{"compound": "cubic cobalt tin boride Co6Sn2B", "space_group": "Fm-3m", "method": "r2SCAN, quasi-harmonic to first order", "average linear CTE at 300 K (r2SCAN) [10⁻⁶/K]": 16.1, "mean αL (r²SCAN, 300–1000 K) [10⁻⁶/K]": 17.6, "average Grüneisen parameter at 300 K (r2SCAN)": 2.49, "αV BT (300 K, r²SCAN) [MPa/K]": 7.86}